First-principles data

HSE06 on r²SCAN+rVV10 geometries gives vacancy-compensated layered hexagonal GaN (buckling fixed at zero, 18.8 cation% Ca, 6.25% of N sites vacant) (stress-free, one quasi-random Ga39Ca9N45 cell) (remark: this method missed its lab check) a theoretical bandgap energy (counting any defect levels) of 1.3 eV.
r2SCAN meta-GGA predicts that Mn substituting on the Si site at the (211) twin interface in C11b-type MoSi$_2$ (substituting on the most open Si site, one solute atom per 0.85 nm²) (remark: not checked against measurements) has an E$_{seg}$ relative to a substitutional site in bulk MoSi$_2$ (negative if bound) of -1.44 eV.
harmonic transition-state theory on rev-vdW-DF2 predicts that the reaction CH3NH* → CH3N* + H* on Al/Cu-terminated η2-CuAl(001) (axes b < c < a) (remark: this method missed its lab check on barriers) has a 200 °C forward rate constant, log10(k/s⁻¹) of 0.1, a 300 °C forward rate constant, log10(k/s⁻¹) of 2.5, a 400 °C forward rate constant, log10(k/s⁻¹) of 4.2 and a 300 °C reverse rate constant per site at unit coverages, log10(k/s⁻¹) of 6.5.
PBEsol on r²SCAN geometries predicts that Fe migration by the interstitial mechanism in NbB2 (space group P6/mmm) (remark: not checked against measurements) has an in-plane migration barrier, (001) plane of 1.90 eV, an E$_m$ (3D) of 2.47 eV, a dissolution energy of Fe at the rate-limiting saddle point (reference: bulk iron) of 6.86 eV, an energy cost of the true interstitial over the most stable form, where it replaces a host atom on its site of 1.83 eV and an E$_m$ for the direct interstitial mechanism, solute never residing on a host site of 0.08 eV.
r²SCAN+rVV10 gives the reaction Si-N + HCl → Si-Cl + H-N of one molecule with one Si-N bond in amorphous Si2N2O (at one 1.72 Å bond picked for a low transition state, with the attacked Si bonded to 1 O and 3 N, and the leaving N to 3 Si at angles of 87° and 122° to the bond, with the molecule beside it, before it reacts) (remark: a learned potential made the glass) a leaving-group distance d(Si–N_lg) at the attacked Si of 1.73 Å, an internuclear distance r between the attacked silicon and the chlorine of the attacking molecule of 3.30 Å, a separation between the incoming molecule's Cl and the transferred H of 1.31 Å and a N(leaving)–H(transferred) distance of 1.91 Å.
PBE0-D3(BJ)//ωB97X-D3(BJ) predicts that gaseous Re(NH2NH)Cl4 (remark: the singlet is spin-contaminated, so the true gap may be twice this; strong spin-orbit coupling is left out) has an energy of the singlet state with respect to the triplet state of 27.3 kJ/mol.
r2SCAN meta-GGA gives Ni at the Σ5 CSL twist boundary on the (001) plane of fcc Rh (substituting for Rh, 1.38 solute atoms per nm²) (remark: the functionals differ on the solute's moment) a nickel solute magnetic moment of 0.70 Bohr magnetons.
transition-state theory on HSE06-D3(BJ)//r²SCAN+rVV10 with a ωB97M-V cluster correction predicts that the reaction H(g) + Cl* → HCl(g) (abstraction by a radical) at a surface Sn atom next to Ge on Cl-terminated Ge(001)-(2×1) (2.56 nm² cell) (remark: r2SCAN+rVV10 missed its lab check on barriers) has a log10 of the reaction rate per free site in s⁻¹ from the gas at 1 Torr and 300 °C of 4.6, a log10 of the reaction rate per free site in s⁻¹ from the gas at 1 Torr and 400 °C of 4.9 and a log10 of the reaction rate per free site in s⁻¹ from the gas at 1 Torr and 500 °C of 5.1.
optB86b-vdW on r²SCAN geometries gives K on Rh's site in RhSi (space group Pnma) (rich limits set by the pure elements or spontaneous vacancies, ignoring other compounds) (remark: not checked against measurements) a dissolution energy of K from bulk K (Rh-rich) of 5.64 eV and a dissolution energy of K from bulk K (Si-rich) of 4.07 eV.
r2SCAN meta-GGA gives the Si$_{\mathrm{Hf}}$-Si$_{\mathrm{Hf}}$ complex in ordered Hf$_{0.5}$Zr$_{0.5}$O$_2$ (space group Pc, monoclinic) (an ordered alloy, in its lowest form at each charge) (remark: not checked against measurements) a lowest principal elastic dipole moment at charge 0 (positive sign: defect expands the lattice) of -27.6 eV, an intermediate principal elastic dipole component, charge 0 (sign convention: positive = expansive) of -14.4 eV and a highest principal component of the elastic dipole tensor, P$_{max}$ (charge state 0, positive for expansion of the host) of 7.2 eV.
r²SCAN ΔSCF on r²SCAN+rVV10 geometries gives a Mg atom (in C5H5Mg; bonded to 5 C, and to 2 O of the surface) of the adsorbed product of the step O-H* + MgCp2 → O-Mg(C5H5)* + CpH on hydroxylated bixbyite In2O3(111), with 3.4 bridging OH per nm² (coverage 0.56 per nm²) (remark: not checked against measurements; the product may have lower forms) a chemical shift of the Mg 2p3/2 binding energy relative to Mg bonded to 10 C in gaseous MgCp2 of -2.05 eV, an initial-state part of the Mg 2p3/2 shift (relative to Mg bonded to 10 C in gaseous MgCp2) of -1.27 eV and a final-state (screening) part of the Mg 2p3/2 shift (relative to Mg bonded to 10 C in gaseous MgCp2) of -0.78 eV.
rev-vdW-DF2 predicts that Al(CH$_3$)$_2$/Al$_3$Ti(110) (Al termination, N(CH$_3$)$_2$ precoverage 3.6 nm⁻²) (1.4 nm² cell) (remark: the layer rearranges into a higher form than its reference, and a lower one may exist; an adsorbed state may be short-lived) has a shortest bond between an Al atom of the adsorbate and an Al atom of the surface of 2.64 Å, a shortest Al-Ti distance (adsorbate Al, surface Ti) of 2.88 Å, a shortest C-Al distance (adsorbate C, surface Al) of 2.30 Å, a longest Al-C bond length in the adsorbate of 2.16 Å and a longest C-H bond length in the adsorbate of 1.11 Å.
PBEsol on HSE06 geometries predicts that Mg on Ga's site next to Zn on Ga's site in β-Ga2O3 (space group C2/m) (charge 0, spin 1, on the Ga site with 4 O at a mean 1.84 Å and the Ga site with 6 O at a mean 2.00 Å, about C1 symmetry, nucleus: O with 3 Ga at 1.86 to 2.00 Å, 2.49 Å from the atom with the most spin) (remark: the ground state is unsure) has a ¹⁷O A$_{iso}$ of -12.5 MHz, an anisotropic ¹⁷O hyperfine coupling constant b (A∥ = a + 2b) of -15.0 MHz, a C$_Q$(¹⁷O) of 2.53 MHz and a site spin magnetisation (Voronoi-cell integration) of 0.186 electrons.
rev-vdW-DF2 predicts that N$_2$ on NH-precovered Mo(321) (12.6 NH/nm²) (1.11 nm² cell) (remark: this method missed its lab check on clean surfaces) has an adsorption energy E$_{ads}$ (negative = bound) of -0.69 eV and a ΔE$_{ads}$ relative to the clean surface (positive = weaker adsorption) of 1.22 eV.
r2SCAN meta-GGA predicts that the recoil ejection of SiH from the surface of Si(100)-(2×1), with one H on each dimer atom (kick 50° from the outward normal at a random open azimuth to the group SiH as a whole, which has 3 Si-Si bonds to the surface and whose Si lies 1.39 Å below the highest atom, 1.18 nm² cell at 0 K) (remark: this method missed its lab check on differences between elements' cohesive energies) has a rigid separation energy of neutral SiH from the surface (no atoms relaxed) of 7.10 eV.
r²SCAN molecular dynamics gives the recoil ejection of Si(OH) from the surface of non-crystalline SiO$_2$ with OH, in reconstructed form (kick along the outward normal to the group Si(OH) as a whole, which has 3 Si-O bonds to the surface and whose Si lies 1.69 Å below the highest atom, 1.45 nm² cell at 0 K, one trajectory after a recoil of 25.65 eV) (remark: a learned potential made the glass) a restoring force on Si(OH) at 55.2 fs of 1.42 eV/Å, a restoring force on Si(OH) at 66.03 fs of 0.99 eV/Å and a restoring force on Si(OH) at 80.16 fs of 0.38 eV/Å.